Simulation summary

| crystal | space group | case | theory | remark | result | measured |
|---|---|---|---|---|---|---|
| Ba2PrRuO6 | I4/mmm | - | HSE06 | - | net spin moment 0.3 Bohr magnetons per atom | - |
| Bi2GeO5 | Cmc21 | -1.2% uniaxial strain along [010] | r2SCAN | - | theoretical E_gap 3.0 eV | Bi2GeO5 (orthorhombic, Cmc21): optical gap 3.35 eV (powder, nanostructure, from absorption edge near 370 nm, nanosheet microflowers, UV-vis diffuse reflectance) |
| Na2HgSiSe3Te | Cm | - | rMS-RPBEl | - | theoretical E_gap 0.9 eV | - |
| TaNbRu4 | P-3m1 | - | r2SCAN+rVV10 | doubtful: it includes the strain energy of another functional's geometry | formation energy per atom -0.1 eV/atom | - |
| Ag2CdGeSe3Te | Cm | - | r2SCAN | - | cell volume per atom 28 Å3/atom | - |
| C6NH6Br3 | P2_1/m | -3% biaxial strain in the (001) plane | r2SCAN+D3(BJ) | - | harmonic average of the effective mass of holes over crystal directions 2.609 m₀ | - |
| C4H3BrN2 | P2_1/c | - | r2SCAN+D3(BJ) | - | lowest ω_opt(Γ) (< 0 if imaginary) 22.92 1/cm | - |
| Ta2NbMo6 | C2/m | - | HSE06 | - | electronic DOS in a window of about ±0.2 eV centered on the Fermi energy 0.400 states/eV per atom | - |
| C10H7F2N3O | P-1 | at 0.5 GPa | r2SCAN+D3(BJ) | doubtful | harmonic average of the effective mass of holes over crystal directions 2.099 m₀ | - |
| Ir7Al | Fm-3m | - | r2SCAN | - | electronic DOS in a window of about ±0.2 eV centered on the Fermi energy 0.698 states/eV per atom | - |
| NbWMn4 | P-3m1 | +2% biaxial strain in the (0001) plane | HSE06 | doubtful: the average over energy may be far from the value at the Fermi level itself, and can even change the other way | electronic DOS in a window of about ±0.4 eV centered on the Fermi energy 0.844 states/eV per atom | - |
| Te3As4 | R-3m | -2.4% biaxial strain in the (0001) plane | SCAN+rVV10 | - | theoretical E_gap 0.0 eV | - |